compound & system & functional & remark & result \\
\hline
clean C54-TiSi2(001) & reaction Si(nPr)(OMe)3 → C6H15O3Si* + H* (by C-H scission; Si(nPr)(OMe)3 = trimethoxy(propyl)silane), 10 Pa gas pressure, 1.57 nm² cell & transition-state theory on r2SCAN+rVV10 & this method missed its lab check on sticking probabilities; a lower, reacted state exists; assumes that the H is carried off; includes a rearrangement of the surface; the slab has a lower form; with estimated vibrations & common logarithm of the net per-site reaction rate in s⁻¹ at 150 °C, competition from other reactions ignored -2.9; common logarithm of the net per-site reaction rate in s⁻¹ at 250 °C, competition from other reactions ignored 0.0; common logarithm of the net per-site reaction rate in s⁻¹ at 350 °C, competition from other reactions ignored 1.8; common logarithm of the net per-site reaction rate in s⁻¹ at 450 °C, competition from other reactions ignored 1.5 \\
amorphous Si2N2O surface model with NH2, OH and NH groups at respective areal densities of 1.7, 3.4 and 3.4 nm⁻² & reaction O-[C3H9Si]* + HfCl4 → O-HfCl3* + [C3H9Si]Cl at a full inhibitor layer of (dimethylamino)trimethylsilane (bound by SiMe3(NMe2) + H* → SiC3H9* + C2H7N; 2.5 per nm²), 10 Pa gas pressure, 1.18 nm² cell & transition-state theory on ωB97M-V//r2SCAN+rVV10 & not checked against measurements; its edge-sharing tetrahedra may be unusually reactive; one patch of a glass that a learned potential made; the slab has a lower form; with estimated vibrations & common logarithm of the net per-site reaction rate in s⁻¹ at 150 °C, competition from other reactions ignored -15.7; common logarithm of the net per-site reaction rate in s⁻¹ at 250 °C, competition from other reactions ignored -13.0; common logarithm of the net per-site reaction rate in s⁻¹ at 350 °C, competition from other reactions ignored -11.1 \\
amorphous SiO2 surface bearing 4.1 OH groups per nm² & reaction Ru(PhEt)(Et-chd) → Ru(PhEt)* + Et-chd (Ru(PhEt)(Et-chd) = (1-ethyl-1,4-cyclohexadiene)(ethylbenzene)ruthenium) at a full inhibitor layer of (dimethylamino)trimethylsilane (bound by SiMe3(NMe2) + H* → SiC3H9* + C2H7N; 2.8 per nm²), less one molecule per cell,, 10 Pa gas pressure, 1.45 nm² cell & transition-state theory on rev-vdW-DF2//r2SCAN+rVV10 & not checked against measurements; a spectator ligand has slipped on or left its metal; from a constrained structure, not a true saddle; one patch of a glass that a learned potential made; the constraint may raise the top; the slab has a lower form; the top is only rough; with estimated vibrations & common logarithm of the net per-site reaction rate in s⁻¹ at 150 °C, competition from other reactions ignored -33.0; common logarithm of the net per-site reaction rate in s⁻¹ at 250 °C, competition from other reactions ignored -27.1; common logarithm of the net per-site reaction rate in s⁻¹ at 350 °C, competition from other reactions ignored -23.1 \\
amorphous Al2O3 surface bearing 7.2 OH groups per nm² & reaction O-H* + SiMe3(OMe) → O-SiMe3* + MeOH (SiMe3(OMe) = methoxytrimethylsilane), 10 Pa gas pressure, 1.11 nm² cell & transition-state theory on HSE06-D3(BJ)//r2SCAN+rVV10 & r2SCAN+rVV10 missed its lab check on sticking probabilities; crowded by its periodic images; one patch of a glass that a learned potential made; the slab has a lower form & common logarithm of the net per-site reaction rate in s⁻¹ at 150 °C, competition from other reactions ignored -4.6; common logarithm of the net per-site reaction rate in s⁻¹ at 250 °C, competition from other reactions ignored -4.1; common logarithm of the net per-site reaction rate in s⁻¹ at 350 °C, competition from other reactions ignored -3.8; common logarithm of the net per-site reaction rate in s⁻¹ at 450 °C, competition from other reactions ignored -3.5 \\
pristine Ru(0001) & reaction MoCl5 → MoCl4* + Cl* at a full inhibitor layer of butylphosphonic acid (bound by BuPO3H2 → PC4H10O3* + ½ H2; 5.7 per nm²), 10 Pa gas pressure, 1.57 nm² cell & transition-state theory on rev-vdW-DF2//r2SCAN+rVV10 & not checked against measurements; each molecule is taken to wait as the bound ion; from a constrained structure, not a true saddle; the adsorbed precursor is ionized, so this holds only at about one per cell; the final products' energy is unknown; the inhibitors move aside, over an unknown barrier; the reference layer relaxed to a lower form; with estimated vibrations & common logarithm of the net per-site reaction rate in s⁻¹ at 250 °C, competition from other reactions ignored -46.2; common logarithm of the net per-site reaction rate in s⁻¹ at 400 °C, competition from other reactions ignored -35.4; common logarithm of the net per-site reaction rate in s⁻¹ at 550 °C, competition from other reactions ignored -29.2 \\
amorphous HfO2 surface bearing 6.7 OH groups per nm² & reaction Ru(EtCp)2 → Ru(EtCp)* + EtCp* (Ru(EtCp)2 = bis(ethylcyclopentadienyl)ruthenium), 10 Pa gas pressure, 1.19 nm² cell & transition-state theory on rev-vdW-DF2//r2SCAN+rVV10 & this method missed its lab check on sticking probabilities; crowded by its periodic images; one patch of a glass that a learned potential made; the product can fall back, so it assumes a further step that takes 1 s; the saddle may be that of another motion; with estimated vibrations & common logarithm of the net per-site reaction rate in s⁻¹ at 150 °C, competition from other reactions ignored -37.6; common logarithm of the net per-site reaction rate in s⁻¹ at 250 °C, competition from other reactions ignored -33.3; common logarithm of the net per-site reaction rate in s⁻¹ at 350 °C, competition from other reactions ignored -30.3; common logarithm of the net per-site reaction rate in s⁻¹ at 450 °C, competition from other reactions ignored -28.2 \\
TiN(100) (clean surface) & reaction [C2H3O2]* + MoF6 → F* + [C2H3O2]MoF5* at a full inhibitor layer of acetic acid (bound by AcOH → C2H3O2* + ½ H2; 5.6 per nm²), 10 Pa gas pressure, 1.78 nm² cell & transition-state theory on r2SCAN+rVV10 & not checked against measurements; each molecule is taken to wait as the bound ion; from a constrained structure, not a true saddle; the adsorbed precursor is ionized, so this holds only at about one per cell; the product can fall back, so it assumes a further step that takes 1 s; with estimated vibrations & common logarithm of the net per-site reaction rate in s⁻¹ at 250 °C, competition from other reactions ignored -2.2; common logarithm of the net per-site reaction rate in s⁻¹ at 400 °C, competition from other reactions ignored -2.1; common logarithm of the net per-site reaction rate in s⁻¹ at 550 °C, competition from other reactions ignored -2.8 \\
amorphous Si3N4 with 4.3×10¹⁴ cm⁻² NH2 and 4.3×10¹⁴ cm⁻² NH & reaction [CH3O3S]* + Mo(CO)6 → [CH3O3S]Mo(CO)5* + CO at a full inhibitor layer of methanesulfonic acid (bound by MeSO3H + NH2* → CH3SO3* + NH3; 3.4 per nm²), 10 Pa gas pressure, 1.16 nm² cell & transition-state theory on optB88-vdW//r2SCAN+rVV10 & not checked against measurements; its edge-sharing tetrahedra may be unusually reactive; one patch of a glass that a learned potential made; the slab has a lower form; with estimated vibrations & common logarithm of the net per-site reaction rate in s⁻¹ at 150 °C, competition from other reactions ignored -6.3; common logarithm of the net per-site reaction rate in s⁻¹ at 250 °C, competition from other reactions ignored -5.0; common logarithm of the net per-site reaction rate in s⁻¹ at 350 °C, competition from other reactions ignored -4.1 \\
pristine Mo(110) & reaction MoOCl4 → MoOCl3* + Cl* at a full inhibitor layer of acetic acid (bound by AcOH → C2H3O* + O* + ½ H2; 3.9 per nm²), less one molecule per cell,, 10 Pa gas pressure, 1.54 nm² cell & transition-state theory on r2SCAN+rVV10 & not checked against measurements; from a constrained structure, not a true saddle; the product can fall back, so it assumes a further step that takes 1 s; with estimated vibrations & common logarithm of the net per-site reaction rate in s⁻¹ at 250 °C, competition from other reactions ignored 4.1; common logarithm of the net per-site reaction rate in s⁻¹ at 400 °C, competition from other reactions ignored 3.8; common logarithm of the net per-site reaction rate in s⁻¹ at 550 °C, competition from other reactions ignored 3.2 \\
pristine Co(0001) & reaction Ru(EtCp)2 → Ru(EtCp)* + EtCp* (Ru(EtCp)2 = bis(ethylcyclopentadienyl)ruthenium) at a full inhibitor layer of acetic acid (bound by AcOH → C2H3O2* + ½ H2; 6.8 per nm²), 10 Pa gas pressure, 1.47 nm² cell & transition-state theory on r2SCAN+rVV10 & not checked against measurements; a structure isn't fully relaxed; a surface atom is drawn up, over an unknown barrier; from a constrained structure, not a true saddle; the final products' energy is unknown; with estimated vibrations & common logarithm of the net per-site reaction rate in s⁻¹ at 150 °C, competition from other reactions ignored -58.6; common logarithm of the net per-site reaction rate in s⁻¹ at 250 °C, competition from other reactions ignored -47.7; common logarithm of the net per-site reaction rate in s⁻¹ at 350 °C, competition from other reactions ignored -40.2 \\
amorphous WO3 with an OH density of 4.1 nm⁻², as a model of native W oxide & reaction MoOF4 → MoOF3* + F*, 10 Pa gas pressure, 1.46 nm² cell & transition-state theory on optB88-vdW//r2SCAN+rVV10 & r2SCAN+rVV10 missed its lab check on sticking probabilities; one patch of a glass that a learned potential made; other bonds change too; the product can fall back, so it assumes a further step that takes 1 s; with estimated vibrations & common logarithm of the net per-site reaction rate in s⁻¹ at 150 °C, competition from other reactions ignored -4.5; common logarithm of the net per-site reaction rate in s⁻¹ at 250 °C, competition from other reactions ignored -6.1; common logarithm of the net per-site reaction rate in s⁻¹ at 350 °C, competition from other reactions ignored -7.2; common logarithm of the net per-site reaction rate in s⁻¹ at 450 °C, competition from other reactions ignored -8.0 \\
pristine Cu(111) & reaction C2H5* + H2O → C2H6 + OH* at a full inhibitor layer of iodoethane (bound by EtI → C2H5* + I*; 2.7 per nm²), 10 Pa gas pressure, 1.48 nm² cell & transition-state theory on r2SCAN+rVV10 & this method missed its lab check on layers' densities and losses & common logarithm of the net per-site reaction rate in s⁻¹ at 150 °C, competition from other reactions ignored -3.2; common logarithm of the net per-site reaction rate in s⁻¹ at 250 °C, competition from other reactions ignored -2.4; common logarithm of the net per-site reaction rate in s⁻¹ at 350 °C, competition from other reactions ignored -1.8; common logarithm of the net per-site reaction rate in s⁻¹ at 450 °C, competition from other reactions ignored -1.3 \\
amorphous Ta2O5 with 4.7 OH per nm² & reaction [C2H5O]* + Ru(EtCp)2 → EtCp* + [C2H5O]Ru(EtCp) (Ru(EtCp)2 = bis(ethylcyclopentadienyl)ruthenium) at a full inhibitor layer of ethanol (bound by EtOH + OH* → C2H5O* + H2O; 4.7 per nm²), 1.27 nm² cell, gas at 10 Pa & transition-state theory on ωB97M-V//r2SCAN+rVV10 & not checked against measurements; from a constrained structure, not a true saddle; one patch of a glass that a learned potential made; the products lie above the transition state; the separated products may be too high; the slab has a lower form; with estimated vibrations & common logarithm of the net per-site reaction rate in s⁻¹ at 150 °C, competition from other reactions ignored -28.1; common logarithm of the net per-site reaction rate in s⁻¹ at 250 °C, competition from other reactions ignored -22.4; common logarithm of the net per-site reaction rate in s⁻¹ at 350 °C, competition from other reactions ignored -19.0 \\
hydroxylated ZrO2(-111) in the monoclinic phase, with 4.5 bridging OH/nm² & reaction O-[C3H9Si]* + Ru(EtCp)2 → O-Ru(EtCp)* + [C3H9Si]EtCp (Ru(EtCp)2 = bis(ethylcyclopentadienyl)ruthenium) at a full inhibitor layer of (dimethylamino)trimethylsilane (bound by SiMe3(NMe2) + H* → SiC3H9* + C2H7N; 3.0 per nm²), 10 Pa gas pressure, 1.33 nm² cell & transition-state theory on optB88-vdW//r2SCAN+rVV10 & not checked against measurements; from a constrained structure, not a true saddle; the final products' energy is unknown; with estimated vibrations & common logarithm of the net per-site reaction rate in s⁻¹ at 150 °C, competition from other reactions ignored -66.6; common logarithm of the net per-site reaction rate in s⁻¹ at 250 °C, competition from other reactions ignored -54.2; common logarithm of the net per-site reaction rate in s⁻¹ at 350 °C, competition from other reactions ignored -45.8 \\
amorphous TiO2 with 4.1 OH per nm² & reaction O-H* + MoCl5 → O-MoCl4* + HCl at a full inhibitor layer of butylphosphonic acid (bound by BuPO3H2 + OH* → PC4H10O3* + H2O; 3.4 per nm²), 1.46 nm² cell, gas at 10 Pa & transition-state theory on optB88-vdW//r2SCAN+rVV10 & not checked against measurements; from a constrained structure, not a true saddle; one patch of a glass that a learned potential made; the final products' energy is unknown; with estimated vibrations & common logarithm of the net per-site reaction rate in s⁻¹ at 250 °C, competition from other reactions ignored -21.1; common logarithm of the net per-site reaction rate in s⁻¹ at 400 °C, competition from other reactions ignored -16.7; common logarithm of the net per-site reaction rate in s⁻¹ at 550 °C, competition from other reactions ignored -13.9 \\
amorphous MoO3 with 4.1 OH per nm² (a model of molybdenum's native oxide) & reaction Si(nPr)(OMe)3 → Si(nPr)(OMe)2* + OMe* (Si(nPr)(OMe)3 = trimethoxy(propyl)silane), 1.46 nm² cell, gas at 10 Pa & transition-state theory on r2SCAN+rVV10 & this method missed its lab check on sticking probabilities; from a constrained structure, not a true saddle; one patch of a glass that a learned potential made; the product can fall back, so it assumes a further step that takes 1 s; with estimated vibrations & common logarithm of the net per-site reaction rate in s⁻¹ at 150 °C, competition from other reactions ignored -0.6; common logarithm of the net per-site reaction rate in s⁻¹ at 250 °C, competition from other reactions ignored -3.6; common logarithm of the net per-site reaction rate in s⁻¹ at 350 °C, competition from other reactions ignored -5.6; common logarithm of the net per-site reaction rate in s⁻¹ at 450 °C, competition from other reactions ignored -7.1 \\